DFT results

P-type transport in Mg₂Sn₂AsP₃ (C2, No. 5) was studied in HSE06 + SOC, where its Seebeck coefficient α for a doping density of 1e+18/cm³ at 600 K equals 623 uV/K, its Seebeck coefficient α for a doping density of 1e+19/cm³ at 600 K equals 427 uV/K, its Seebeck coefficient α for a doping density of 1e+20/cm³ at 600 K equals 246 uV/K and its Seebeck coefficient α for a doping density of 1e+21/cm³ at 600 K equals 108 uV/K.